compound	case	theory	N–Ga bond length at the defect [Å]
theta-alumina	Ga_Al-N_O, Cs-symmetric center with net charge -1 at a 4-coordinated oxygen position	RPBE at r2SCAN's lattice	1.809